## reactant adduct in the vapor-phase protolysis step Al(C2H5)3 + N2H4 → Al(NH2NH)(C2H5)2 + C2H6, in the singlet electronic state
r2SCAN-D4//ωB97X-D3(BJ) results
remark: not checked against measurements
enthalpy at 298 K relative to the separated reactants: -109.3 kJ/mol

## reactant complex for gas-phase abstraction from MoOF4 by CH3 to give MoOF3 and CH3F, doublet spin state
ωB97M-V//ωB97X-D3(BJ) results
remark: not checked against measurements
enthalpy at 298 K relative to the separated reactants: -21.2 kJ/mol

## the reactant complex of the gas-phase reaction Zr(N(CH3)2)4 + cyclo[NHSiH2NHSiH2] → Zr(cyclo[NSiH2NHSiH2])(N(CH3)2)3 + HN(CH3)2, singlet; second reactant: a molecular model of a silazane ring of two Si; surface modeled: silicon nitride
ωB97M-V//ωB97X-D3(BJ) results
remark: not checked against measurements; a structure keeps a stray imaginary mode
enthalpy at 298 K relative to the separated reactants: -78.2 kJ/mol

## reactant complex for gas-phase abstraction from WCl5 by CH3 to give WCl4 and CH3Cl, triplet spin state
r2SCAN-D4//ωB97X-D3(BJ) results
remark: not checked against measurements; strong spin-orbit coupling is left out
enthalpy at 298 K relative to the separated reactants: -16.4 kJ/mol

## the reactant complex of the gas-phase abstraction TiBr4 + SiCl3 → TiBr3 + SiBrCl3, doublet
r2SCAN-D4//ωB97X-D3(BJ) results
remark: not checked against measurements
enthalpy at 298 K relative to the separated reactants: -15.8 kJ/mol

## the product complex of the gas-phase ligand exchange Ru(CH3)Cp(CO)2 + AlH3 → RuHCp(CO)2 + AlH2(CH3), singlet
PBE0-D3(BJ)//ωB97X-D3(BJ) results
remark: not checked against measurements
enthalpy at 298 K relative to the separated reactants: -132.9 kJ/mol

## an intermediate of the gas-phase ligand exchange MoO2I2 + BH3 → MoH(O)2I + BH2I, singlet, whose only reacting bonds are the old Mo-I and the new Mo-H, off the path
PBE0-D3(BJ)//ωB97X-D3(BJ) results
remark: not checked against measurements
enthalpy at 298 K relative to the separated reactants: -114.0 kJ/mol

## initial complex formed between Pt(CH3)2 and CH3CH2I in the gas phase before the oxidative-addition step that yields Pt(C2H5)(CH3)2I, in the singlet electronic state
r2SCAN-D4//ωB97X-D3(BJ) results
remark: not checked against measurements
enthalpy at 298 K relative to the separated reactants: -69.2 kJ/mol

## product-complex minimum on the gas-phase potential energy surface for Si(OCH3)3(CH2CH2CH3) + Si(NH2)4 → Si(NH2)(OCH3)2(CH2CH2CH3) + Si(NH2)3(OCH3), singlet; second reactant: a molecular model of an amino group; surface modeled: silicon nitride
r2SCAN-D4//ωB97X-D3(BJ) results
remark: not checked against measurements
enthalpy at 298 K relative to the separated reactants: -35.3 kJ/mol

## reactant adduct in the vapor-phase protolysis step ScCl3 + N2H4 → Sc(NH2NH)Cl2 + HCl, in the singlet electronic state
ωB97M-V//ωB97X-D3(BJ) results
remark: not checked against measurements
enthalpy at 298 K relative to the separated reactants: -157.6 kJ/mol

## intermediate of the gas-phase reaction HCl + Si(NH2)4 → NH3 + SiCl(NH2)3, singlet, whose only reacting bonds are the old Si-N and the new H-N; second reactant: a molecular model of an amino group; surface modeled: silicon nitride
ωB97M-V//ωB97X-D3(BJ) results
remark: not checked against measurements
enthalpy at 298 K relative to the separated reactants: -34.6 kJ/mol

## intermediate of the gas-phase ligand exchange Sc(N(CH3)2)3 + AlH3 → ScH(N(CH3)2)2 + AlH2(N(CH3)2), S = 0, new bonds formed and old bonds not yet broken
r2SCAN-D4//ωB97X-D3(BJ) results
remark: not checked against measurements
enthalpy at 298 K relative to the separated reactants: -219.7 kJ/mol

## the reactant complex of the gas-phase reaction CoCp(CO) + SiF(OH)(OSiH3)2 → CoH(OSiF(OSiH3)2)Cp(CO), triplet; second reactant: a molecular model of a silanol beside a fluoride; surface modeled: silica
PBE0-D3(BJ)//ωB97X-D3(BJ) results
remark: not checked against measurements
enthalpy at 298 K relative to the separated reactants: -40.4 kJ/mol

## product complex (PC) for the ligand exchange RhCl(CO)2(g) + SiH2I2(g) → RhI(CO)2(g) + SiH2ClI(g), in the singlet electronic state
r2SCAN-D4//ωB97X-D3(BJ) results
remark: not checked against measurements
enthalpy at 298 K relative to the separated reactants: -135.5 kJ/mol

## reactant complex of the gas-phase abstraction MoH2Cp2 + Cl → MoHCp2 + HCl, doublet spin state
PW6B95-D3(BJ)//ωB97X-D3(BJ) results
remark: not checked against measurements
enthalpy at 298 K relative to the separated reactants: -158.6 kJ/mol

## reactant-side complex in the gas-phase protolytic ligand exchange PtCl2(CO)2 + CH3CH(CH3)OH → Pt(CH3CH(CH3)O)Cl(CO)2 + HCl, in the singlet electronic state
r2SCAN-D4//ωB97X-D3(BJ) results
remark: not checked against measurements
enthalpy at 298 K relative to the separated reactants: -27.4 kJ/mol

## reactant adduct in the vapor-phase protolysis step ZrCl4 + CH3OH → Zr(CH3O)Cl3 + HCl, in the singlet electronic state
PBE0-D3(BJ)//ωB97X-D3(BJ) results
remark: not checked against measurements
enthalpy at 298 K relative to the separated reactants: -71.8 kJ/mol

## initial complex formed between Mo(CO)5 and H2O in the gas phase before the oxidative-addition step that yields MoH(OH)(CO)5, in the singlet electronic state
r2SCAN-D4//ωB97X-D3(BJ) results
remark: not checked against measurements
enthalpy at 298 K relative to the separated reactants: -80.5 kJ/mol

## the reactant complex of the gas-phase ligand exchange RhCp(CO)2 + AlCl3 → RhCl(CO)2 + AlCpCl2, singlet
PBE0-D3(BJ)//ωB97X-D3(BJ) results
remark: not checked against measurements
enthalpy at 298 K relative to the separated reactants: -108.4 kJ/mol

## reactant complex of the gas-phase reaction Si(CH3)3(NHSi(CH3)3) + SiH3OH → Si(CH3)3(OSiH3) + Si(CH3)3(NH2), singlet; second reactant: a molecular model of a lone silanol, in its smallest model; surface modeled: silica
PW6B95-D3(BJ)//ωB97X-D3(BJ) results
remark: not checked against measurements
enthalpy at 298 K relative to the separated reactants: -28.8 kJ/mol

## intermediate of the gas-phase oxidative addition Rh(C2H4)Cp + H2 → RhH2(C2H4)Cp, S = 0, new bonds formed and old bonds not yet broken
ωB97M-V//ωB97X-D3(BJ) results
remark: not checked against measurements
enthalpy at 298 K relative to the separated reactants: -100.0 kJ/mol

## product-complex minimum on the gas-phase potential energy surface for WF6 + Si(OSiH3)3 → WF5 + SiF(OSiH3)3, doublet; second reactant: a molecular model of an E′ centre, which is a threefold Si with an unpaired electron; surface modeled: silica
PW6B95-D3(BJ)//ωB97X-D3(BJ) (ωB97X-V for some structures) results
remark: not checked against measurements; strong spin-orbit coupling is left out
enthalpy at 298 K relative to the separated reactants: -293.2 kJ/mol

## intermediate in the gas-phase protonolysis reaction NbBr5 + N2H4 → Nb(NH2NH)Br4 + HBr, singlet state, with the old H-N and the new Nb-N as its only reacting bonds
PW6B95-D3(BJ)//ωB97X-D3(BJ) results
remark: not checked against measurements
enthalpy at 298 K relative to the separated reactants: -35.5 kJ/mol

## reactant complex of the gas-phase reaction Ru(C2H5)Cp(CO)2 + Si(OH)(NH2)3 → Ru(OSi(NH2)3)(C2H5)(CO)2 + CpH, singlet; second reactant: a molecular model of a silanol on nitride; surface modeled: silicon nitride
PBE0-D3(BJ)//ωB97X-D3(BJ) results
remark: not checked against measurements
enthalpy at 298 K relative to the separated reactants: -26.1 kJ/mol